First-principles data

Compound  Symmetry  System  Functional  Remark  Result
actinium nitride  P63mc  (0001) plane strained biaxially by +1.5%, remaining dimensions unchanged  r²SCAN  -  energy relative to the unstrained cell 6.573 meV/atom; mean in-plane stress, positive in tension 2.732 GPa
alpha-LiFeO2-type lithium indium oxide  -  uniaxially strained by +2% along [001], zero transverse strain  PET-OMAD-S (machine-learned potential)  -  energy relative to the unstrained cell 1.417 meV/atom; uniaxial stress, positive in tension 1.901 GPa
yttrium oxide  P21/m  ε_biax = +0.75% in the (010) plane  MACE-MPA-0 (machine-learned potential)  -  energy relative to the unstrained cell 1.565 meV/atom; mean in-plane stress, positive in tension 2.346 GPa
HZO  P-4m2  uniaxially strained by +1.6% along [110], zero transverse strain  MACE-MPA-0 (machine-learned potential)  -  energy relative to the unstrained cell 4.073 meV/atom; uniaxial stress, positive in tension 6.992 GPa
Au3AgSn4  R3  +0.5% biaxial strain in the (0001) plane  PET-OMAD-S (machine-learned potential)  -  energy relative to the unstrained cell 0.287 meV/atom; mean in-plane stress, positive in tension 0.433 GPa
Y2Sc2InN5  R3m  -2.25% uniaxial strain parallel to [0001]  PET-OMAD-S (machine-learned potential)  -  energy relative to the unstrained cell 6.160 meV/atom; uniaxial stress, positive in tension -6.798 GPa
Ba2TiZrO6  P4/mmm  +1% uniaxial strain parallel to [100]  rigid-ion Morse (force field)  -  energy relative to the unstrained cell 1.091 meV/atom; uniaxial stress, positive in tension 2.536 GPa
Mn3Co3AsP2  P-62m  +2.25% shear strain between [1-100] and [11-20]  PET-OMat-S (machine-learned potential)  -  energy relative to the unstrained cell 1.545 meV/atom; shear stress 1.838 GPa
tantalum(V) nitride  Cmcm  ε_biax = -1.2% in the (001) plane  CHGNet 0.3.0+D3(BJ) (machine-learned potential)  -  energy relative to the unstrained cell 4.398 meV/atom; mean in-plane stress, positive in tension -4.406 GPa
CdZnSn2O6  R3  ε_biax = -0.5% in the (0001) plane  GGA-PBEsol  -  energy relative to the unstrained cell 0.716 meV/atom; mean in-plane stress, positive in tension -1.663 GPa
YAlO3  R-3c  -1.2% uniaxial strain along [0001]  GGA-PBEsol  -  energy relative to the unstrained cell 1.676 meV/atom; uniaxial stress, positive in tension -4.162 GPa
trigonal selenium  P3221  ε_biax = +3.6% in the (11-20) plane  r2SCAN+rVV10  -  energy relative to the unstrained cell 11.84 meV/atom; mean in-plane stress, positive in tension 1.994 GPa
LaFe3Sn2  P6/mmm  ε_biax = -0.8% in the (0001) plane  MACE-MPA-0 (machine-learned potential)  -  energy relative to the unstrained cell 1.593 meV/atom; mean in-plane stress, positive in tension -1.703 GPa
YScGaN3  P3m1  ε_biax = -3.6% in the (0001) plane  GGA-PBEsol  -  energy relative to the unstrained cell 44.68 meV/atom; mean in-plane stress, positive in tension -17.93 GPa
rock-salt tin monophosphide  Fm-3m  -3% uniaxial strain parallel to [001]  GGA-PBEsol  doubtful  energy relative to the unstrained cell 10.99 meV/atom
InGaO3  R32  -0.5% biaxial strain in the (11-20) plane  PET-OMAD-S (machine-learned potential)  -  energy relative to the unstrained cell 0.453 meV/atom; mean in-plane stress, positive in tension -1.335 GPa
SrHfBi2Sb4  P4/mmm  +3% biaxial strain in the (001) plane, other dimensions held  GGA-PBE  doubtful: it includes the strain energy of another functional's geometry  energy relative to the unstrained cell -11.71 meV/atom
C15 LaNi2  Fd-3m  ε_biax = -4.5% in the (001) plane  PET-OMAD-S (machine-learned potential)  -  energy relative to the unstrained cell 24.96 meV/atom; mean in-plane stress, positive in tension -6.378 GPa
Mn2CoCuSb2  P-4m2  +3% biaxial strain in the (100) plane  MACE-MPA-0 (machine-learned potential)  -  energy relative to the unstrained cell 14.17 meV/atom; mean in-plane stress, positive in tension 4.035 GPa
Mg2GeSiN4  Pc  uniaxially strained by +3.6% along [100], zero transverse strain  PET-OMAD-S (machine-learned potential)  -  energy relative to the unstrained cell 12.77 meV/atom; uniaxial stress, positive in tension 10.03 GPa
La4BiSb3  Pm-3m  uniaxially strained by -2.25% along [001], zero transverse strain  r²SCAN  -  energy relative to the unstrained cell 8.074 meV/atom; uniaxial stress, positive in tension -3.376 GPa
LiNbO3  C2/m  -0.8% uniaxial strain along [010]  LDA  -  energy relative to the unstrained cell 0.384 meV/atom; uniaxial stress, positive in tension -1.336 GPa
LaYAl2O6  P4/mmm  ε_biax = -1.5% in the (001) plane  GGA-PBE  -  energy relative to the unstrained cell 6.269 meV/atom; mean in-plane stress, positive in tension -6.264 GPa
K2NaCl3  P-3m1  ε_biax = -0.75% in the (0001) plane  GGA-PBEsol  -  energy relative to the unstrained cell 0.429 meV/atom; mean in-plane stress, positive in tension -0.236 GPa
AlIn3O6  R3  +0.8% biaxial strain in the (0001) plane  GGA-PBE  -  energy relative to the unstrained cell 1.583 meV/atom; mean in-plane stress, positive in tension 2.785 GPa
SnPbSeTe  P4/mmm  -1.5% uniaxial strain parallel to [001]  r²SCAN  -  energy relative to the unstrained cell 2.954 meV/atom; uniaxial stress, positive in tension -2.035 GPa
W3Ag  P2/m  +1% biaxial strain in the (001) plane  EAM (force field)  -  energy relative to the unstrained cell 4.481 meV/atom; mean in-plane stress, positive in tension 4.295 GPa
CoNi3Si4  Pm  +3% uniaxial strain parallel to [010]  GGA-PBE  doubtful  energy relative to the unstrained cell 0.953 meV/atom; uniaxial stress, positive in tension 1.370 GPa
Ga4P2AsSb  I-4  -0.8% biaxial strain in the (110) plane  PET-MAD-S 1.6+D3(BJ) (machine-learned potential)  -  energy relative to the unstrained cell 1.198 meV/atom; mean in-plane stress, positive in tension -1.147 GPa
cesium hexafluorosilicate  Fm-3m  +2% uniaxial strain parallel to [111]  GGA-PBEsol  -  energy relative to the unstrained cell 0.457 meV/atom; uniaxial stress, positive in tension 0.365 GPa
BaBPF10  P-62m  ε_biax = +0.5% in the (0001) plane  GGA-PBE  -  energy relative to the unstrained cell 0.361 meV/atom; mean in-plane stress, positive in tension 0.195 GPa
MgScGe2  Amm2  -1.6% biaxial strain in the (001) plane  PET-OMAD-S (machine-learned potential)  -  energy relative to the unstrained cell 5.173 meV/atom; mean in-plane stress, positive in tension -2.886 GPa